DFT results

When an isolated slab with 8 metal-atom layers built from bulk P42/nmc Hf0.5Zr0.5O2 in the (112) orientation (Miller indices referred to a 3.6 × 3.6 × 5.2 Å cell, alternating Hf and Zr planes, under +1.5% biaxial strain, clean surfaces) is calculated with r2SCAN+rVV10 (remark: not checked against measurements; it may have no barrier to the lower form; only metastable; the k-mesh can miss a band edge), the mean electron affinity χ of the two faces, referenced to the bulk conduction band minimum is 2.42 eV.